First-principles data

Fe₃Co₅ (Pmm2), ε_biax = +1.6% in the (010) plane, all other strains zero | PBEsol (remark: doubtful) | magnetization M: 1.02 Bohr magnetons per atom
YBiSbO₄Br (I4/mmm) | PET-OMat-S (machine-learned potential) | volume per atom: 17.3 Å3/atom
GeSb₂SeTe₃, 2D sheet, uniaxial ε = +1% along the shortest lattice translation | PBEsol (remark: doubtful: the gap is so narrow that the bands may be crossed or inverted) | calculated VBM–CBM gap: 0.13 eV
AgMnRhO₄ (Imma) | PBE+U | maximum local spin moment: 3.970 μB
TaWC₂ (P4/mmm), biaxially strained by +1.5% in the (001) plane | PET-OMAD-S (machine-learned potential) | volume per atom: 10.8 Å3/atom
MgNb₃ (Pm3̄n) | r2SCAN (remark: doubtful: it includes the strain energy of another functional's geometry) | formation enthalpy: 0.27 eV/atom
Ge₂SbAlTe₅ (P3m1), biaxially strained by +1% in the (0001) plane | rev-vdW-DF2 | ΔE vs. the undeformed cell: 1.348 meV atom⁻¹ | average in-plane stress (tensile positive): 0.730 GPa
WSSe, sheet | PBEsol | calculated VBM–CBM gap: 1.82 eV
LiAlPI (P6₃mc), ε_biax = +2% in the (0001) plane, all other strains zero | PBEsol (remark: doubtful) | electronic density of states near the Fermi level (within about 0.2 eV): 0.166 states/eV per atom
VTaNb₂N₄ (P3m1), P3m1 configuration, 14% heteroatomic pairs | PBEsol | formation enthalpy: -1.34 eV/atom
Na₂Co₂SO₆ (P1̄) | PBE+U | formation enthalpy: -1.52 eV/atom
ThPt₂ (Fd3̄m), in the unit cell of ThIr₂ | PBEsol | ν_H: 0.328 | longitudinal sound speed in the polycrystalline material: 4.406 km s⁻¹ | transverse acoustic velocity v_T in polycrystalline form: 2.227 km s⁻¹ | Debye temperature from elastic constants: 281.5 K